With transition-state theory on r2SCAN+rVV10, we obtain for the etch step (*CH2)(*O)2SiF + H2O(g) → (*O)2SiF(OH) + *CH3 (H2O breaking the Si-C back bond; CH2 in place of one of the site's O neighbours) on hydroxylated α-cristobalite SiO2(101) with 4.9 single silanols per nm² (surface unit cell of 1.63 nm²) (remark: this method missed its lab check on barriers) a common logarithm of the reaction frequency per free site in s⁻¹ at 25 °C, gas supplied at 1 Torr of -27.9, a common logarithm of the reaction frequency per free site in s⁻¹ at 250 °C, gas supplied at 1 Torr of -15.2, a common logarithm of the reaction frequency per free site in s⁻¹ at 600 °C, gas supplied at 1 Torr of -8.2, a log10 of the first-order rate constant in s⁻¹ for reaction of the adsorbed reactant at 25 °C of -26.3, a log10 of the first-order rate constant in s⁻¹ for reaction of the adsorbed reactant at 250 °C of -9.8 and a log10 of the first-order rate constant in s⁻¹ for reaction of the adsorbed reactant at 600 °C of -1.0.

Calculations on the reaction SiH4(g) + Cl* → H* + SiH3Cl(g) (exchange with a surface group; the two bonds swap partners) at a surface Ge atom on Cl-covered Ge(001)-2×1 (2.56 nm² cell) with transition-state theory on HSE06-D3(BJ)//r2SCAN+rVV10 (remark: not checked against measurements) yield a log10 of the number of barrier crossings per second per free site from the gas at 1 Torr, 300 °C of -6.4, a log10 of the number of barrier crossings per second per free site from the gas at 1 Torr, 400 °C of -5.0 and a log10 of the number of barrier crossings per second per free site from the gas at 1 Torr, 500 °C of -3.9.

Calculations on the reaction Si2H6(g) + H* → SiH3* + SiH4(g) (exchange with a surface group; the molecule's Si atom gives one of its own H atoms to the leaving group, and takes the surface's) at a surface Si atom on H-passivated Si(001)-(2×1) with −3.0% biaxial in-plane strain (surface cell area 2.22 nm²) with transition-state theory on ωB97M-V//r2SCAN+rVV10 (remark: not checked against measurements) yield a log10 of the number of barrier crossings per second per free site from the gas at 1 Torr, 400 °C of -8.6, a log10 of the number of barrier crossings per second per free site from the gas at 1 Torr, 600 °C of -6.0, a log10 of the number of barrier crossings per second per free site from the gas at 1 Torr, 800 °C of -4.3, a log10 of the number of barrier crossings per second per free site from the gas at 1 Torr, 1000 °C of -3.1, a log₁₀ of the first-order rate constant for reaction from the adsorbed state, in s⁻¹, at 400 °C of -0.9 and a log₁₀ of the first-order rate constant for reaction from the adsorbed state, in s⁻¹, at 600 °C of 2.2.

Calculations on the reaction Si3H8(g) → SiH(SiH3)2* + H* (dissociative adsorption) at the two atoms of one dimer (bare Ge and bare Ge) on otherwise H-covered Si(001)-2×1 (2.36 nm² cell) with transition-state theory on r2SCAN+rVV10 (remark: this method missed its lab check on barriers) yield a log10 of the number of barrier crossings per second per free site from the gas at 1 Torr, 400 °C of 1.0, a log10 of the number of barrier crossings per second per free site from the gas at 1 Torr, 600 °C of 1.0, a log10 of the number of barrier crossings per second per free site from the gas at 1 Torr, 800 °C of 1.0, a log10 of the number of barrier crossings per second per free site from the gas at 1 Torr, 1000 °C of 1.1, a log₁₀ of the first-order rate constant for reaction from the adsorbed state, in s⁻¹, at 400 °C of 9.0 and a log₁₀ of the first-order rate constant for reaction from the adsorbed state, in s⁻¹, at 600 °C of 9.7.

Calculations on the etch step NF3(g) → F (on 3 Pd) + NF2 (on 1 Pd) (NF3 breaking its N-F bond) on Pd(111) at zero adsorbate coverage (surface unit cell of 1.05 nm²) with transition-state theory on RPBE//r2SCAN+rVV10 (remark: not checked against measurements; its electronic state is in doubt) yield a common logarithm of the reaction frequency per free site in s⁻¹ at 25 °C, gas supplied at 1 Torr of -8.2, a common logarithm of the reaction frequency per free site in s⁻¹ at 250 °C, gas supplied at 1 Torr of -3.7 and a common logarithm of the reaction frequency per free site in s⁻¹ at 600 °C, gas supplied at 1 Torr of -1.0.

With transition-state theory on HSE06-D3(BJ)//r2SCAN+rVV10, we obtain for the ligand transfer F* + AlCl(CH3)2 → CH3* + AlFCl(CH3), which hands CH3 to a top Zr atom (originally bonded to 5 F and 3 O) on fluorinated m-ZrO2(-111) with 18.0 F/nm² (surface unit cell of 1.33 nm²) (remark: r2SCAN+rVV10 missed its lab check on barriers; a higher saddle may lie on the way; a lower path may exist; the barrier may be largely the molecule's release from another site; the products lie above the transition state; the starting site has a lower form; the surface is metastable, as it has a lower form) a common logarithm of the reaction frequency per free site in s⁻¹ at 350 °C, gas supplied at 1 Torr of 1.0, a log10 of the first-order rate constant in s⁻¹ for reaction of the adsorbed reactant at 150 °C of -3.0, a log10 of the first-order rate constant in s⁻¹ for reaction of the adsorbed reactant at 250 °C of -0.2 and a log10 of the first-order rate constant in s⁻¹ for reaction of the adsorbed reactant at 350 °C of 1.7.

With transition-state theory on r2SCAN+rVV10, we obtain for the reaction SiH4(g) + H* → SiH3* + H2(g) (exchange with a surface group; the molecule's H atom bonds to the surface group's H atom, and the rest of the molecule stays on the surface) at a surface P atom on H-covered In0.5Ga0.5P(001)-2×2 (one H on each dimer, 1.28 nm² cell) (remark: not checked against measurements; one random arrangement of the alloy) a log10 of the number of barrier crossings per second per free site from the gas at 1 Torr, 400 °C of -7.9, a log10 of the number of barrier crossings per second per free site from the gas at 1 Torr, 550 °C of -6.0, a log10 of the number of barrier crossings per second per free site from the gas at 1 Torr, 700 °C of -4.6, a log₁₀ of the first-order rate constant for reaction from the adsorbed state, in s⁻¹, at 400 °C of -0.9 and a log₁₀ of the first-order rate constant for reaction from the adsorbed state, in s⁻¹, at 550 °C of 1.2.

With transition-state theory on r2SCAN+rVV10, we obtain for the reaction SiH3CH3(g) → SiH2CH3* + H* (dissociative adsorption) at the two atoms of one dimer (bare Si and bare Si) on clean Si0.25Ge0.75(001)-2×1 (2.51 nm² cell) (remark: this method missed its lab check on barriers; one random arrangement of the alloy) a log10 of the number of barrier crossings per second per free site from the gas at 1 Torr, 300 °C of 3.5, a log10 of the number of barrier crossings per second per free site from the gas at 1 Torr, 400 °C of 3.3, a log10 of the number of barrier crossings per second per free site from the gas at 1 Torr, 500 °C of 3.1, a log₁₀ of the first-order rate constant for reaction from the adsorbed state, in s⁻¹, at 300 °C of 9.8, a log₁₀ of the first-order rate constant for reaction from the adsorbed state, in s⁻¹, at 400 °C of 10.2 and a log₁₀ of the first-order rate constant for reaction from the adsorbed state, in s⁻¹, at 500 °C of 10.4.

Calculations on the reaction N-H* + SiH2Cl2 → N-SiH2Cl* + HCl (first ligand exchange) on NH2/H-terminated AlN(10-10), with one NH2 per surface Al and one H per surface N (surface cell area 0.93 nm²) with transition-state theory on RPBE//r2SCAN+rVV10 (remark: r2SCAN+rVV10 missed its lab check on barriers; a barrierless path may exist; a higher saddle may lie on the way; the saddle may be that of another motion) yield a log10 of the number of barrier crossings per second per free site from the gas at 1 Torr, 100 °C of -15.5, a log10 of the number of barrier crossings per second per free site from the gas at 1 Torr, 200 °C of -12.1, a log10 of the number of barrier crossings per second per free site from the gas at 1 Torr, 300 °C of -9.8 and a log10 of the number of barrier crossings per second per free site from the gas at 1 Torr, 400 °C of -8.2.